{"formula": "hexagonal lanthanum oxide", "sg": "P-3m1", "case": "interstitial Zn (Zn_{i})", "xc": "HSE", "remark": "a lower state may be missing; a further charge may be stable; this method missed its lab check", "highest stable charge state [e]": 2, "lowest charge state that is stable [e]": -3}
{"formula": "CaNiN", "sg": "P42/mmc", "xc": "GGA-PBEsol", "remark": "not checked against measurements", "ρ₀λ product along a (constant mean free path approximation) [×10⁻¹⁶ Ω m²]": 9.47, "ρ₀λ product along c (constant mean free path approximation) [×10⁻¹⁶ Ω m²]": 254, "direction-averaged ρ₀λ product (constant mean free path approximation) [×10⁻¹⁶ Ω m²]": 14.0}
{"formula": "MnP-type nickel monosilicide", "case": "(011) single crystal, in-plane transport perpendicular to [100], fully diffuse surface scattering (p = 0)", "xc": "r²SCAN + a Boltzmann size-effect model", "remark": "not checked against measurements; its bulk resistivity comes from a calculation that missed its lab check", "ρ(295 K) of a square wire, w = h = 5 nm [uOhm cm]": 38.2, "ρ(295 K) of a square wire, w = h = 10 nm [uOhm cm]": 23.6, "ρ(295 K) of a square wire, w = h = 20 nm [uOhm cm]": 16.2}
{"formula": "α-alumina", "case": "N-C pair (N_{O}–C_{O}), charge +3, C1 symmetry, local vibrational mode: the 2nd highest of 2, shared by the defect's C and N", "xc": "r²SCAN", "remark": "its lab check passed, but had no case like this; may lie within the host's longitudinal optical band", "harmonic wavenumber shift Δν for ¹⁵N-for-¹⁴N substitution at the defect's nitrogen atom [cm^-1]": -8.4, "¹²C→¹³C isotope shift of the harmonic frequency for the defect's C atom [cm^-1]": -11.5, "harmonic wavenumber shift Δν for ¹⁸O-for-¹⁶O substitution at one oxygen atom 1.47 Å from the defect's carbon [cm^-1]": -5.3}
{"formula": "methylated amorphous SiO2 (a model of SiOCH), with 2.8 Si-CH3 and 1.4 OH per nm²", "case": "reaction O-H* + MoF6 → O-MoF5* + HF, 1.45 nm² cell", "xc": "optB88-vdW//r²SCAN+rVV10", "remark": "not checked against measurements; one patch of a glass that a learned potential made; the slab may have a lower form", "ΔEr for forming the adsorbed products from the non-interacting reactants [eV]": -0.60, "overall reaction energy, separated reactants to separated products [eV]": -0.29, "ΔE_des (gaseous product) [eV]": 0.31}
{"formula": "amorphous HfO2 with a surface OH density of 6.7 nm⁻²", "case": "band of the O-H stretch of OH bonded to two Hf (the highest in wavenumber of 3 such; one mode per cell), in-plane cell area of 1.2 nm²", "xc": "GGA-PBEsol", "remark": "not checked against measurements; one small patch, and a learned potential made the glass", "integrated IR absorption intensity per cell, polarised along the surface normal [km/mol]": 44}
{"formula": "(2×1) Si(100) with H on every dimer atom, one each, after 0.8 nm⁻² of the H is displaced by I", "case": "reaction H(surface) + 1/2 I2(g) → I(surface) + 1/2 H2(g), surface area of 1.18 nm² per cell", "xc": "rev-vdW-DF2//r²SCAN+rVV10", "remark": "r2SCAN+rVV10 missed its lab check on metals", "average reaction energy from zero to this coverage [eV]": -0.96}
{"formula": "decomposition of surface-bound OCHC(O)O to surface-bound OC(O)CO and hydrogen adatom on Cu(111)", "xc": "harmonic transition-state theory on optB88-vdW//rev-vdW-DF2", "remark": "the same calculation in rev-vdW-DF2 missed its lab check on barriers", "log10 k_fwd (s⁻¹) at 200 °C": 1.3, "log10 k_fwd (s⁻¹) at 300 °C": 3.3, "log10 k_fwd (s⁻¹) at 400 °C": 4.8, "log10 of the reverse rate constant in s⁻¹ at 300 °C, per site at unit coverages": 8.8}
{"formula": "orthorhombic titanium monosilicide", "sg": "Pnma", "case": "Si excess of 0.2 at.%", "xc": "RPBE + dilute-defect thermodynamics", "remark": "the same calculation in r2SCAN missed its lab check on diffusion in compounds", "Q_eff (E_f + Em) for diffusion via Si vacancies, ∥ a, 300 °C [eV]": 6.35, "Q_eff (E_f + Em) for diffusion via Ti vacancies, ∥ a, 300 °C [eV]": 3.76, "effective diffusion activation energy parallel to a at 300 °C, divacancy mechanism, including formation and migration terms [eV]": 5.21, "effective diffusion activation energy Ea at 300 °C, Si self-interstitial mechanism, a direction, sum of formation and migration energies [eV]": 3.02}
{"formula": "the aqueous conversion of [TaO(C2H4NO2)(OH)3]⁻ (distorted octahedral, singlet, ligand bound by 1 amine N and 1 carboxyl O) to [Ta(C2H4NO2)(OH)5]⁻ (pentagonal bipyramidal, singlet, ligand bound by 1 amine N and 1 carboxyl O)", "case": "balanced by liquid water; ligand, in any protonation state: glycinate", "xc": "LC-ωPBE-D3(BJ)/SMD//B3LYP-D4 with no outer waters", "remark": "not checked against measurements", "standard Gibbs free energy change at 25 °C [kJ mol⁻¹]": 23.8}
{"formula": "Al on the Co sublattice at the coincidence-site interface of B20 CoSi(001) and O-terminated α-quartz SiO2(0001)", "case": "Co replaced by a solute atom 1.3 Å from the interface, coverage one solute per 1.54 nm², 8 and 7 surface cells matched, relative rotation 0°, SiO2 strained 2.9% and 1.8%", "xc": "r²SCAN", "remark": "not checked against measurements; an idealized interface, with no sites tried inside the SiO2; the partner has distorted; the host has moments that may be an artifact; the interface was relaxed in a higher electronic state", "segregation energy from substitutional solution in the CoSi bulk (negative when the solute is bound) [eV]": -2.42}
{"formula": "cubic ruthenium aluminide", "sg": "Pm-3m", "case": "under uniaxial tension along [110], all other stress components relaxed", "xc": "RPBE", "remark": "past the first instability in r2SCAN", "σ_true at 32.5% tensile strain [GPa]": 31.6}
{"formula": "perovskite phase of LaInO3", "case": "monodomain Pnma crystal, T = 0 K, strain clamped at the stress-free state, pseudocubic axes with a ≤ b ≤ c", "xc": "r²SCAN+rVV10 with PBEsol's Born charges and ε∞", "remark": "not checked against measurements", "differential permittivity along a averaged over fields from −1 to +1 MV/cm": 27.5, "P_ind along a at 1 MV/cm [μC cm⁻²]": 2.35, "volumetric energy density on charging to 1 MV cm⁻¹ along a [J/cm³]": 1.19}
{"formula": "Ta/N co-substituted polar orthorhombic HfO2, Ta at 6.25% of the cation sublattice and N at 3.12% of the anion sublattice", "case": "mechanically free, single Hf30Ta2O62N2 SQS, monodomain, long axis as 1, polarization as 3, sign of P taken from the fluorite reference", "xc": "HSE", "remark": "not checked against measurements", "stiffness matrix element C11 [GPa]": 373, "stiffness matrix element C22 [GPa]": 425, "stiffness matrix element C33 [GPa]": 423, "stiffness matrix element C23 [GPa]": 135, "stiffness matrix element C13 [GPa]": 104, "stiffness matrix element C12 [GPa]": 138}
{"formula": "amorphous In-Ga-Zn oxide (In:Ga:Zn = 3:2:1)", "case": "O atom (bonded to 3 In and 1 Ga; 2.96 Å from the defect) at an O vacancy (charge +2; the missing O was bonded to 3 In and 1 Ga; nearest metals In at 2.1 Å, In at 2.5 Å, In at 2.5 Å, Ga at 2.8 Å and Ga at 3.7 Å)", "xc": "HSE06 on r²SCAN geometries", "remark": "such values missed their lab check; a learned potential made the glass", "¹⁷O quadrupolar coupling constant C_Q [MHz]": 2.75}
{"formula": "reaction Ir(C2H4)2(Cp)* → Ir(cyclo[CCHCHCHCH])(C2H4)2* + H* on Si-terminated IrSi(011) (axes b < a < c)", "xc": "RPBE//rev-vdW-DF2", "apparent activation energy relative to the gas-phase reactant [eV]": 1.21}
{"formula": "a-In-Ga-O (In:Ga = 1:5) containing an H_i defect", "case": "180-atom supercell, sample 7", "xc": "HSE06 + transition-state theory with r²SCAN prefactors", "remark": "a learned potential made the glass; the activation energy is too high, to judge by measurements", "lg(D / cm² s⁻¹) at 100 °C, Fermi level at EC, with trapping at charge -1": -18.7, "lg(D / cm² s⁻¹) at 200 °C, Fermi level at EC, with trapping at charge -1": -14.9, "lg(D / cm² s⁻¹) at 300 °C, Fermi level at EC, with trapping at charge -1": -12.5, "lg(D / cm² s⁻¹) at 400 °C, Fermi level at EC, with trapping at charge -1": -10.8}
{"formula": "a 5-layer stack of MoS2 in AbA BcB CaC AcA CaC stacking", "case": "sites lettered from the bottom, anions in capitals", "xc": "r²SCAN+rVV10", "interlayer gap d between layers 1 and 2 from the bottom, measured between facing atomic planes [angstrom]": 3.098, "interlayer gap d between layers 2 and 3 from the bottom, measured between facing atomic planes [angstrom]": 3.089, "interlayer gap d between layers 3 and 4 from the bottom, measured between facing atomic planes [angstrom]": 3.108, "interlayer gap d between layers 4 and 5 from the bottom, measured between facing atomic planes [angstrom]": 3.117}
{"formula": "HCHO adsorbed on the Mo/N-terminated (001) surface of β-Mo2N", "xc": "RPBE//rev-vdW-DF2", "remark": "the same calculation in rev-vdW-DF2 missed its lab check", "adsorbate binding energy (negative = attractive) [eV]": -1.36, "formation energy relative to CH4(g), H2O(g) and H2(g) [eV]": 1.00}
{"formula": "Mo(110), with half a layer of O in threefold hollows (2×1)", "case": "C atom (bonded to 2 O and C) of intact adsorbed EtCOOH, coverage 0.89 per nm²", "xc": "r²SCAN ΔSCF on r²SCAN+rVV10 geometries", "remark": "its lab check passed, but had no case like this", "Fermi-referenced C 1s XPS binding energy calibrated to a single measured peak [eV]": 287.55}
{"formula": "non-crystalline InGaZnO4 formed by cooling at 270 kelvin per picosecond", "case": "Ga atom (bonded to 4 O; 3.63 Å from the defect) at an O vacancy (charge +2; the missing O was bonded to 1 In and 2 Zn; nearest metals Zn at 2.6 Å, Zn at 2.7 Å, In at 3.1 Å, Zn at 3.5 Å and Ga at 3.6 Å)", "xc": "LAK on r²SCAN geometries", "remark": "such values missed their lab check; a learned potential made the glass; includes a lasting rearrangement of the glass", "C_Q (e²qQ/h) of ⁷¹Ga [MHz]": 19.0}
{"formula": "the aqueous cleavage of the In-O bond of In(OH)2(H2O)-OIn(OH)2(H2O) (a cluster model of In2O3) by NH3", "case": "3 further explicit waters, etchant at 1 mol/L, a path on which the metal first binds the new group", "xc": "PBE0-D3(BJ)/SMD//B3LYP-D4", "remark": "this method missed its lab check; includes the metal's uptake of water; the metal may hold too few waters; forms with a further bridge, which can be much lower, were left out", "ΔG of the reactant complex vs. separated reactants (25 °C) [kJ mol⁻¹]": -33.5, "ΔG of TS1 for In-N bond formation at 25 °C with respect to the separate reactants [kJ mol⁻¹]": -5.4, "G(intermediate) − G(separated reactants) at 25 °C (bond intact, new non-aqua ligand on the metal) [kJ mol⁻¹]": -53.3, "Gibbs free energy of TS2 (In–O bond cleavage) relative to the separated reactants at 25 °C [kJ mol⁻¹]": -16.7, "Gibbs free energy of the product complex relative to the separated reactants at 25 °C [kJ mol⁻¹]": -29.3}
{"formula": "reaction Ir(CH2CHCHCH2)(Cp)* → Ir(cyclo[CCHCHCHCH])(CH2CHCHCH2)* + H* on Ir(111)", "xc": "harmonic transition-state theory on RPBE//rev-vdW-DF2", "remark": "the reactant is unbound in this method, so this means little", "log10 k_fwd (s⁻¹) at 200 °C": 7.9, "log10 k_fwd (s⁻¹) at 300 °C": 8.9, "log10 k_fwd (s⁻¹) at 400 °C": 9.7}
{"formula": "atomic Si adsorbed on Si-terminated MnP-type RhSi(011) (axes b < a < c)", "xc": "rev-vdW-DF2", "nearest-neighbor distance from adsorbate Si to surface Si [angstrom]": 2.47, "minimum adsorbate–surface Si–Rh distance [angstrom]": 2.50}